Computed values

MgNb2O4 (space group #58); PBEsol with ACBN0's U's; computed ACBN0 band gap: 1.51 eV